Calculated properties

cubic AlSc (Pm-3m, No. 221), scandium vacancy (V_{Sc}) by r2SCAN + transition-state theory with r2SCAN vibrations (remark: this method missed its lab check on diffusion in compounds) → log10 Dd (Dd in cm²/s, diffusivity of the defect itself, T = 300 °C) -14.5